Computed values

- Ge4Ni3TiY2 (No. 21), point defect Ga_Ge (site 1 of 3), 1 in 12: r2SCAN+rVV10+SOC electronic density of states near the Fermi level (within about 0.4 eV) 0.467 states/eV per atom
- CoCu3 (C2/m), (010) surface, 3.7 Å film: HSE electronic density of states near the Fermi level (within about 0.2 eV) 0.264 states/eV per atom, spin polarisation near the Fermi level -1.39 %, largest atomic spin magnetic moment 2.024 μB